Simulation summary

Formula	Symmetry	Case	Theory	Remark	Result	observed
Ba2NbMoO6	Fm-3m	-	AM05	not the ground state	average DOS within approximately ±0.2 eV of the Fermi level 0.365 states/eV per atom; highest spin magnetic moment among all atomic sites 0.000 Bohr magnetons	-
GeSe2	Fdd2, orthorhombic	-	r2SCAN0	-	calculated E_g 3.44 eV	GeSe2 (amorphous): optical gap 2.2 eV (optical absorption)
hexagonal Y2O3	P-3m1, trigonal	-3% uniaxial deformation along [11-20], cell otherwise fixed	HSE	-	mean nearest-neighbour (NN) spacing 2.232 Å; d_min(O–first shell) 2.163 Å; largest O–ligand distance in the first coordination shell 2.573 Å	-
TiMo3Se6Te2	Imm2	-	vdW-DF-cx	-	average DOS within approximately ±0.4 eV of the Fermi level 0.465 states/eV per atom	-
Pt2Ta2HfS10	C2/m, monoclinic	(001) plane strained biaxially by +3%	rev-vdW-DF2	-	average DOS within approximately ±0.4 eV of the Fermi level 0.315 states/eV per atom; strain energy 8.852 meV atom⁻¹; average of the two in-plane principal stresses (tension taken as positive) 2.326 GPa	-
Mo4GeC2As	P-6m2	on the lattice of Cr4GeC2As	GGA-PBEsol	-	average DOS within approximately ±0.2 eV of the Fermi level 0.492 states/eV per atom	-
Bi2STeH2	P-3m1, trigonal	-	HSE	doubtful: it includes the strain energy of another functional's geometry	heat of formation 0.20 eV/atom	-
TiSrP2O8	P-3m1, trigonal	-	LAK	-	hole effective mass m_h* harmonically averaged over directions 1.951 m_0	-